DFT results

mBEEF gives a La atom occupying a Ba lattice site (La_Ba) in Cu6Ba2P3 [P-62m] (substituted fraction x = 1/6) (remark: doubtful: it includes the strain energy of another functional's geometry) an energy of substitution of 0.28 eV.

DFT (r2SCAN) gives a Mn atom occupying a Co lattice site (Mn_Co) in CoAuS2 [R-3m] (substituted fraction x = 1/7) an a of 3.378 Å, a c-axis length of 20.84 Å, an average nearest-neighbor distance at the 6-coordinate dopant site of 2.375 Å and a relative change in volume per atom of 2.035 %.

PET-OMat-S (machine-learned potential) gives NiPt3Fe2(110) surface [P4/mmm] (3.8 Å thick layer) an E_surf of 2.12 J/m^2.

DFT (r2SCAN) predicts that Mo4WTa(100) surface [Cmmm] (4.5 Å thick layer) has a density of electronic states g(E) within roughly 0.2 eV on either side of the Fermi level of 0.994 states/eV per atom.

DFT (r2SCAN) gives an Ir atom occupying a Ta lattice site (Ir_Ta) in tantalum disilicide [P3212] (substituted fraction x = 1/9) a density of electronic states g(E) within roughly 0.4 eV on either side of the Fermi level of 0.255 states/eV per atom.

DFT (PBEsol) gives the (100) surface of SrS3 [Aea2] (6.7 Å film) an ionization potential of 4.73 eV.

LDA (VWN) gives Hf2Ni2Au [P4/mbm] a density of electronic states g(E) within roughly 0.2 eV on either side of the Fermi level of 0.566 states/eV per atom.

PET-MAD-S 1.6 (machine-learned potential) gives a Zn atom occupying a Ga lattice site (Zn_Ga) in GaCuBe2Te4 [I-42m] (substituted fraction x = 1/4) an energy of substitution of -0.05 eV.